Crystal, Space group, Functional, Remark, ΔH_f [eV/atom], observed
PtInSn, "Pmmn, No. 59", DFT (PBEsol), -, -0.5, -
GeCSi14, "Pm, No. 6", DFT (PBE), -, 0.1, -
LiAg2, "P-3m1, No. 164", PET-OMAD-S (machine-learned potential), -, -0.1, -
Al2GaTe2S2, "Pm, No. 6", PET-OMat-S (machine-learned potential), -, -0.5, -
Cr3Si-type V3As, -, PET-OMAD-S (machine-learned potential), -, -0.5, -
L10 NiCu, P4/mmm, DFT (PBEsol), -, 0.0, -
ilmenite-type LiNbO3, "R-3, No. 148", optB88-vdW, doubtful: it includes the strain energy of another functional's geometry, -2.8, "LiNbO3 (R3c): formation enthalpy = -1338 kJ/mol, or -2.774 eV/atom"
ordered Mg0.5Cd0.5Cl2, "C2/m, No. 12", MACE-MPA-0+D3(BJ) (machine-learned potential), -, -1.7, -
W2MoPtTe8, "Pm, No. 6", DFT (PBE), doubtful: it includes the strain energy of another functional's geometry, 0.0, -
spinel ZnIn2O4, Fd-3m, DFT (LDA), -, -1.8, -
Sr2MgWO6, "I4/m, No. 87", DFT (r2SCAN), -, -3.1, -
NiCrO4, "Cmcm, No. 63", DFT (PBEsol), -, -1.5, -
HfZrO4, I41/a, DFT (PBE), doubtful: it includes the strain energy of another functional's geometry, -3.5, -
ZnGeO3, "C2/c, No. 15", DFT (r2SCAN), doubtful: it includes the strain energy of another functional's geometry, -1.7, -
CsBiRe2O8, "P-3m1, No. 164", DFT (LDA), -, -1.8, -
CaMgSiCO6, "R3, No. 146", MACE-MPA-0 (machine-learned potential), -, -2.5, -